With GGA-PBE, we obtain for Pb8CdAu in C222 (remark: doubtful) an electronic density of states near the Fermi level (within about 0.2 eV) of 0.403 states/eV per atom.